DFT results

amorphous SiO$_2$ surface with an OH density of 4.1 nm⁻², reaction O-H* + Ru(acac)3 → O-Ru(acac)2* + Hacac (Ru(acac)3 = tris(acetylacetonato)ruthenium) at a full inhibitor layer of (dimethylamino)trimethylsilane (bound by SiMe3(NMe2) + H* → SiC3H9* + C2H7N; 2.8 per nm²), less one molecule per cell,, cell footprint 1.45 nm², gas pressure set to 10 Pa by transition-state theory on HSE06-D3(BJ)//r2SCAN+rVV10 (remark: not checked against measurements; crowded by its periodic images; from a constrained structure, not a true saddle; one patch of a glass that a learned potential made; the slab has a lower form; the top may be a constrained point on the way into the layer; with estimated vibrations) -> Arrhenius activation energy of the reaction from the adsorbed state (250 °C) 2.07 eV, log10 of the rate constant of the reaction from the adsorbed state in s⁻¹ (250 °C) -9.4
amorphous InGaZnO$_4$ cooled from the melt at 270 K/ps, O atom (bonded to 1 In and 2 Ga; 2.63 Å from the defect) at an O vacancy holding one H (charge +1; as H on metal; the missing O was bonded to 2 In and 2 Ga; nearest metals Ga at 1.9 Å, In at 2.2 Å, Ga at 2.6 Å, In at 2.8 Å and In at 3.5 Å) by HSE06 on r2SCAN geometries (remark: such values missed their lab check; a learned potential made the glass) -> quadrupole coupling C_Q of ¹⁷O 4.94 MHz
clean monoclinic ZrO$_2$(-111), ordered monolayer of the amine C12H27N (R-NH2 → RNH2*, R = dodecyl), surface density 2.25 molecules per nm², 1 in each cell by rev-vdW-DF2 (remark: not checked against measurements) -> reaction energy per molecule (from the uncoated surface and the gas, negative if favourable) -2.21 eV, reaction energy per area (from the uncoated surface and the gas, negative if favourable) -5.0 eV/nm²
clean Ru(0001), TiCl4 adsorbed, 1.01 nm² of surface per supercell by r2SCAN+rVV10 -> molecular adsorption energy (negative if bound) -3.53 eV
HCl-modified H:Si(100)-(2×1) (2.5 added HCl/nm², originally one H per dimer atom), recoil ejection of H from the surface, 1.18 nm² slab at 0 K, H launched along the outward normal from 0.32 Å below the top atom, 1 bond to substrate Si by r2SCAN molecular dynamics (remark: not checked against measurements) -> outward kinetic energy left to the H once it has escaped (estimated after a recoil of 4.171 eV) 0.17 eV, outward kinetic energy left to the H once it has escaped (estimated after a recoil of 5.507 eV) 1.58 eV
bond scission in adsorbed SiCl$_3$ yielding SiCl$_2$* + Cl* on the Ni/Si termination of NiSi(010) (Miller indices for b < a < c) by optB88-vdW//rev-vdW-DF2 (remark: not checked against measurements) -> reaction energy (each species adsorbed separately) -0.66 eV
AsNb [I4$_1$md, #109], unsupported nanowire of diameter 0.62 nm with its axis along [100], made, 6-atom Nb$_3$As$_3$ repeat unit by DFT (r2SCAN) -> density of states at the Fermi level 0.707 states/(eV atom)
free-standing TiO$_2$(101) thin film (rutile, P42/mnm, 6 cation layers), 2×1 cell, with 1 × (O replaced by 2 F) on each face per 50 Å² cell by r2SCAN+rVV10 (remark: not checked against measurements) -> mean bond length of F bound to 1 cation (at the surface) 1.77 Å, mean Bader charge of F bound to 1 cation (at the surface) -0.61 e, mean bond length of F bound to 2 cations (at the surface) 2.02 Å, mean Bader charge of F bound to 2 cations (at the surface) -0.74 e, mean bond length of O bound to 2 cations (at the surface) 1.82 Å, mean Bader charge of O bound to 2 cations (at the surface) -1.07 e
ferroelectric orthorhombic HfO$_2$, F incorporated on the O sublattice, charge 0, spin 1/2, on the O site with 3 Hf at a mean 2.10 Å, about C1 symmetry, nucleus: Hf with 6 O at 2.06 to 2.38 Å and 1 F at 2.19 Å, with the most spin by r2SCAN on HSE06 geometries (remark: this charge is never the stable one; the electron may be partly the host's own) -> net spin on the atom (in its Voronoi cell) 0.263 electrons
reaction Mo(Cp)* + O* → Mo(cyclo[CCHCHCHCH])* + OH* on Mo(110) by rev-vdW-DF2 (remark: the barrier may be far too high, as the path may not begin at the reactant's lowest pose) -> C-H distance in the transition state (breaking bond) 1.49 Å, H-O distance in the transition state (forming bond) 1.22 Å, magnitude of the transition state's imaginary frequency (rigid slab) 1368 cm-1, net Bader charge on the adsorbate in the transition state -1.55 e, zero-point correction to the forward barrier -0.10 eV
tetragonal rutile O$_2$Sn, O vacancy, global-minimum configuration found for each charge state by DFT (r2SCAN) (remark: not checked against measurements) -> relaxation volume (charge +1, Fermi level at the valence band top) 1.8 Å³, relaxation volume (charge +1, Fermi level at the conduction band bottom) 10.4 Å³
reaction Mo(CH3C(CH2)(CH3)N)((CH3)3CN)(N(CH3)2)2* → Mo((CH3)3CN)(N(CH3)2)2* + CH3C(CH2)(CH3)N* on Si-terminated tetragonal MoSi2(112) by rev-vdW-DF2 (remark: the barrier may be far too high, as the path may not begin at the reactant's lowest pose) -> Mo-N distance in the transition state (breaking bond) 3.19 Å, magnitude of the transition state's imaginary frequency (rigid slab) 74 cm-1, net Bader charge on the adsorbate in the transition state -2.65 e, zero-point correction to the forward barrier 0.00 eV
ullmannite-type NiSbSe, structure optimized with r2SCAN by HSE06 + Boltzmann transport with a constant mean free path (remark: the same calculation in r2SCAN missed its lab check; the mean Hall coefficient's sign depends on the scattering that is assumed) -> ordinary weak-field Hall coefficient at 295 K (negative if electron-like) 4.55 ×10⁻¹⁰ m³/C
gaseous SiH2Cl2, name: dichlorosilane (DCS) by binary-encounter-Bethe (BEB) theory on Hartree-Fock orbitals with an ωB97M-V threshold (remark: not checked against measurements) -> total electron-impact ionization cross section at 12 eV 0.0441 Å², total electron-impact ionization cross section at 15 eV 0.878 Å², total electron-impact ionization cross section at 20 eV 3.30 Å², total electron-impact ionization cross section at 30 eV 6.64 Å², total electron-impact ionization cross section at 50 eV 9.20 Å², total electron-impact ionization cross section at 70 eV 9.60 Å²
W at an Ru site in a-Ru$_{72}$B$_{28}$, avg. over sites by RPBE on r2SCAN geometries (remark: not checked against measurements; a learned potential made the glass) -> substitution energy (against bulk W and bulk Ru) -0.26 eV
reaction 1/2 [RhCl3]2(g) → Rh(s) + 3/2 Cl2(g) by CCSD(T) with measured sublimation enthalpies -> reaction enthalpy at 298 K 0.45 eV